First-principles data

We ran PET-MAD-S 1.6+D3(BJ) (machine-learned potential) on a sheet of SnSeS (remark: doubtful: the cell and its end members may not have kept one structure) and found that its mixing energy relative to isostructural SnS$_2$ and SnSe$_2$ sheets is 6.185 meV/atom.